We ran r2SCAN ΔSCF on r2SCAN+rVV10 geometries on a surface Mo atom (bonded to 10 Mo, and to Cl of the adsorbate; level with the adsorbate-free surface's top heavy atom; one of 9 alike) beside reacted SnCl4 (split into Sn (on Mo) and 4 × Cl (on Mo)) on bare Mo(110) (coverage 0.89 per nm²) (remark: its lab check passed, but had no case like this; other products may be lower) and found that its BE(Mo 3d5/2) relative to the Fermi edge with single-line experimental calibration is 227.72 eV, its XPS chemical shift of Mo 3d5/2 from the substrate component is -0.17 eV, its Mo 3d5/2 BE shift from the substrate line (initial-state part only) is -0.03 eV and its final-state contribution to the Mo 3d5/2 core-level shift relative to the substrate peak is -0.14 eV.